First-principles data

| crystal | space group | case | functional | remark | surface formation energy [J/m2] |
|---|---|---|---|---|---|
| RuP4 | P2_1/c, No. 14 | (010) slab | r²SCAN | - | 1.51 |
| Na4F | R-3m | (10-14) surface | r²SCAN | - | 0.24 |
| NiCr2O7 | P2_1/c, No. 14 | (20-1) slab | r2SCAN+U | - | 0.42 |
| Cd5P2I4 | P31m, No. 157 | (10-12) slab | r2SCAN+rVV10 | - | 0.33 |
| CuGaSi2As4 | I-4 | (100) surface | r2SCAN+rVV10 | - | 1.03 |
| Li2Ti3Pd2AuIn3 | I-4m2, No. 119 | (110) slab | r²SCAN | may be polar | 1.63 |
| TiSi15C16 | P3m1, No. 156 | (01-13) slab | r²SCAN | may be polar | 3.23 |
| Sr3Mg6Si5 | P6_3/m, No. 176 | (11-20) slab | r²SCAN | may be polar | 0.86 |